[DFT (PBEsol)] NaSnP (sodium tin phosphide) in P63mc, (11-20) face, 5.9 Å thick film (remark: doubtful: it includes the strain energy of another functional's geometry): γ_surf = 0.6 J/m2
[r2SCAN meta-GGA] PdSi (palladium silicide) in P4/nmm, (001) face, 10.1 Å thick film (remark: doubtful: it includes the strain energy of another functional's geometry): γ_surf = 1.1 J/m2
[DFT (PBE)] (11-20)-oriented NiCo2SiGe surface in P3m1, 7.6 Å thick film (remark: doubtful: it includes the strain energy of another functional's geometry): γ_surf = 1.7 J/m2
[DFT-LDA] (010)-oriented orthorhombic AgInS2 surface, 8.2 Å thick film (remark: doubtful: it includes the strain energy of another functional's geometry): γ_surf = 0.5 J/m2